r²SCAN+rVV10 predicts that ITe2W (#59) has an average volume per atom of 29.7 Å³/atom.
DFT-r2SCAN predicts that Y2Sc2Si2C (I4/mmm) has an ε2^inter(3 eV) of 9.4 and an ε2^inter(5 eV) of 7.3.
r²SCAN shifted to the HSE06 gap with spin–orbit coupling gives Cs3LaBi2Se6 (C2/m) a computed energy difference ΔE (absorption onset minus band gap) of 0.13 eV, a photon energy at which the direct absorption coefficient reaches 10 μm⁻¹ of 2.30 eV, a direct-transition absorption coefficient α(589 nm) of 0.52 per μm and a maximum theoretical PV efficiency for a 0.5-micrometer-thick absorber (direct absorption only) of 19.2 %.
DFT-r2SCAN gives Sc2Rh2Ga3 (C2/m) an average Bader charge of Sc of 1.59 e, an average Bader charge of Rh of -1.44 e and an average Bader charge of Ga of -0.10 e.
DFT-r2SCAN gives MgGa (P4/mmm) a Ga 4s partial density of states at the Fermi level per eV per Ga atom of 0.079 and a Ga 4p partial density of states at the Fermi level per eV per Ga atom of 0.40.
r²SCAN+rVV10 shifted to the HSE06 gap gives PbIBr (P3m1) a real part of the refractive index at 589 nm with the electric field perpendicular to c of 2.52 and a refractive index nc at 589 nm of 2.43.
DFT-r2SCAN gives Ga3PdZr2 (#8) an elastic tensor component C44 of 79.7 GPa, an elastic tensor component C55 of 62.3 GPa, an elastic tensor component C66 of 73.2 GPa, an elastic tensor component C15 of 11.5 GPa, an elastic tensor component C25 of 5.4 GPa and an elastic tensor component C35 of 0.7 GPa.
DFT-r2SCAN predicts that ZrRhCu (Imm2) has a mean Bader atomic volume of zirconium of 13.1 Å3, a mean Bader atomic volume of rhodium of 19.7 Å3 and a mean Bader atomic volume of copper of 14.5 Å3.
DFT-r2SCAN gives Ga2Pt2ScSr (#164) a ΔEf of -1.05 eV/atom.
DFT-r2SCAN predicts that B2Co5GaNb2 (#127) has an electronic DOS at the Fermi energy of 0.56 per eV per atom.
r²SCAN+rVV10 gives AgCl3CsTl (#11) a n(Cs 5p) per atom summed over filled states of 6.0, an occupied Cs 5p band center relative to the valence band maximum of -6.85 eV, a n(Tl 6s) per atom summed over filled states of 1.9, an occupied Tl 6s band center relative to the valence band maximum of -3.02 eV, a n(Tl 6p) per atom summed over filled states of 0.8 and a n(Ag 4d) per atom summed over filled states of 9.9.
DFT-r2SCAN predicts that B6Cr2Sm (#71) has an elastic tensor component C11 of 422 GPa, an elastic tensor component C12 of 77.7 GPa, an elastic tensor component C13 of 74.8 GPa, an elastic tensor component C22 of 359 GPa, an elastic tensor component C23 of 141 GPa and an elastic tensor component C33 of 493 GPa.